Calculated properties

formula & symmetry & case & theory & remark & result \\
\hline
Ru(0001) surface with a 1/4 ML p(2×2) oxygen adlayer in hcp hollow sites & - & Cl atom (bonded to Si; one of 3 alike) of intact adsorbed Si2Cl6, coverage = 0.99/nm2 & PBEsol ΔSCF on r2SCAN+rVV10 geometries & not checked against measurements; at best metastable, as a reacted form is lower & Cl 2p3/2 XPS chemical shift referenced to Cl bonded to Si in the free Si$_2$Cl$_6$ molecule after addition of the adsorbate-free surface's work function -2.01 eV \\
RhPb & P6/mmm & - & LAK & not checked against measurements; the lattice has imaginary phonons at 295 K in one or more functionals & combined area of the spin-up and spin-down Fermi surfaces 19.8 Å⁻²; average Fermi velocity 8.53 ×10⁵ m/s; g(E$_F$), electronic density of states per atom at the Fermi level 0.322 states/(eV atom) \\
wurtzite AlN with Mg on 16.7% of the cation sites and Ta on 8.33% of the cation sites & - & (0001) film at 0% biaxial strain, one quasi-random Al36Mg8Ta4N48 cell, uniform polarization reversal through the layered hexagonal structure & r2SCAN+rVV10 & this method missed its lab check; real films switch at far lower fields & E$_c$ (intrinsic, max. path slope, forward) 30.2 MV/cm; E$_c$,int from the path's maximum slope, backward direction 28.5 MV/cm \\
Ir (iridium) & Fm$\bar{3}$m & stretched along [111] with all other stress components relaxed to a constant 2 GPa hydrostatic tension, stress and strain in excess of their hydrostatic values & RPBE & not checked against measurements; in r2SCAN an instability sets in before the peak & ideal tensile strength (first maximum of the true stress) 42.3 GPa; engineering strain corresponding to the ideal tensile strength 17.5 % \\
Pbcn-phase HfO$_2$ supercell with 3.12 La and 3.12 Gd substituents per 100 cation sites and 1.56 charge-compensating vacancies per 100 O sites & - & zero pressure, one Hf$_{30}$LaGdO$_{63}$ SQS & r2SCAN+rVV10 & - & average Bader charge of La 2.14 e; average Bader charge of Hf 2.73 e; average Bader charge of Gd 2.23 e; average Bader charge of O -1.37 e \\
wurtzite-type AlN with ytterbium substituted on 16.7% of the cation sites & - & zero pressure, one Al$_{40}$Yb$_8$N$_{48}$ SQS & DFT (LDA) & - & piezoelectrically stiffened longitudinal sound velocity along the c axis 8.05 km s⁻¹ \\
N$_2$H$_4$* → NH$_2$NH* + H* on Mo(110) precovered with 3.6 Br/nm² & - & supercell area of 1.12 nm² & RPBE//rev-vdW-DF2 & any barrier to entering the layer is left out & transition-state level on the energy profile, with the gas-phase reactant as zero -0.14 eV \\
amorphous Si$_3$N$_4$ with areal densities of 4.3 × 10¹⁴ NH$_2$/cm² and 4.3 × 10¹⁴ NH/cm² & - & surface Si atom (bonded to 5 N; 3.0 Å below the adsorbate-free surface's top heavy atom) beside reacted benzaldehyde (inserted into a surface Si-N bond), coverage = 0.86/nm2 & PBEsol ΔSCF on r2SCAN+rVV10 geometries & its lab check passed, but had no case like this; one small patch, and a learned potential made the glass; the surface is metastable, as it has a lower form; other products may be lower & E$_B$(Si 2p3/2) (adsorbate-free surface E$_{vac}$ = 0, calibrated to one experimental line) 105.47 eV; XPS chemical shift of Si 2p3/2 from the substrate component 0.36 eV \\